{"formula": "CaGa4O8Sr", "sg": "Imm2", "case": "neutral native Ca interstitial, supercell size: 28 atoms", "xc": "DD-RSH-CAM", "calculated widest gap near the Fermi level [eV]": 5.807, "calculated gap between filled and empty levels [eV]": 5.807}
{"formula": "CdSe", "sg": "P4_2/mnm", "case": "(100) surface, t_film = 11.1 Å", "xc": "GGA-PBEsol", "surface energy [J/m2]": 0.22}
{"formula": "tetragonal OSZr", "sg": "P4/nmm", "case": "neutral vacancy on the Zr sublattice, 24-site supercell, all Δμ = 0 relative to the elemental phases", "xc": "BLYP", "remark": "doubtful: it includes the strain energy of another functional's geometry", "formation energy [eV]": 9.93}
{"formula": "tetragonal zircon BiO4V", "case": "(100) surface, t_film = 3.7 Å", "xc": "HSE", "mean distance to the nearest neighbour [Å]": 1.780, "distance between the film's outermost nuclei [Å]": 2.600, "shortest distance between two atoms [Å]": 1.694}
{"formula": "Al3La12Mg", "sg": "P4/mmm", "case": "neutral vacancy on the La sublattice (site 4 of 5), supercell size: 32 atoms", "xc": "GGA-PBEsol", "density of states within about 0.4 eV of the Fermi level [states/eV per atom]": 1.239}
{"formula": "AlCuTi4", "sg": "P4/mmm", "case": "neutral vacancy on the Cu sublattice, 24-site supercell, all Δμ = 0 relative to the elemental phases", "xc": "r²SCAN", "formation energy [eV]": 1.55}
{"formula": "CGaMo2 MAX phase", "sg": "P6_3/mmc", "case": "Ta atom occupying a Mo lattice site, 1 of 16 replaced", "xc": "HSE12s", "density of states within about 0.4 eV of the Fermi level [states/eV per atom]": 0.457}
{"formula": "TiSe2O6", "sg": "R3", "case": "V substituting for Ti, 1 in 4", "xc": "r2SCAN+D3(BJ)", "lattice constant a [Å]": 4.879, "mean distance from the doped site to its 6 nearest neighbours [Å]": 1.925, "change in volume per atom [%]": -1.098}
{"formula": "BiCd2O6Sb", "sg": "R3", "xc": "GGA-PBEsol", "bulk modulus [GPa]": 119}
{"formula": "BaHf2PbS8Sr2", "sg": "Amm2", "xc": "r²SCAN", "formation energy [eV/atom]": -1.88}
{"formula": "Cl6Na2Pd", "sg": "R-3", "case": "two-dimensional structure, number of layers: 1", "xc": "rVV10", "ionization energy [eV]": 7.94}
{"formula": "stillwellite-type BO5PSr", "case": "neutral He at an interstitial site, 24-site supercell, all Δμ = 0 relative to the elemental phases", "xc": "optB88-vdW", "remark": "doubtful: it includes the strain energy of another functional's geometry", "formation energy [eV]": 0.89}